Calculated properties

Task: estimate the DFT-r2SCAN result for a freestanding [111]-oriented nanowire, 1.26 nm in diameter, of titanium nitride [Fm3̄m, cubic] (96 atoms per repeat, as Ti48N48) (remark: magnetic here, unlike the bulk, perhaps spuriously).
Answer: largest local magnetic moment on any atom 0.35 μB, minimum atomic magnetic moment m_min (negative when opposite to the largest moment) -0.05 μB and sum of local magnetic moments per 96-atom cell 4.47 μB

Task: estimate the DFT-r2SCAN result for a free-standing (0001) slab, 3.1 nm thick, of Al₃Ir [P6₃/mmc, hexagonal] (24 atomic layers, both faces Al-terminated and cut 1.32 Å above the next Al/Ir layer) (remark: magnetic here, unlike the bulk, perhaps spuriously).
Answer: largest local magnetic moment on any atom 0.12 μB, minimum atomic magnetic moment m_min (negative when opposite to the largest moment) 0.00 μB and sum of local magnetic moments per 32-atom cell 0.52 μB